{"formula": "GeO2", "case": "N migration by the interstitial mechanism, α-quartz, charge -1", "xc": "r²SCAN", "remark": "this method missed its lab check", "three-dimensional diffusion barrier [eV]": 1.76}
{"formula": "PdH2S4O14", "sg": "P2_1/c, no. 14", "case": "(001) surface, terminated by O over O and O", "xc": "r²SCAN+rVV10", "m_loc of the uppermost Pd sites [μB]": 0.00}